First-principles data

According to HSE06, Ni2O5Pb3 (Cmmm) has a largest spin moment on one atom of 0.003 μB.
At the LDA level, Cl6CuRb2V (P-3m1) shows a net magnetic moment of 0.20 μB/atom.
According to HSE06, Al4As4GaSb (Imm2) has a calculated smallest direct gap of 1.488 eV.
According to HISS, O6RuSrTe (P312) (-2.25% (0001) biaxial strain, out-of-plane dimension fixed) has a net magnetic moment of 0.22 μB/atom.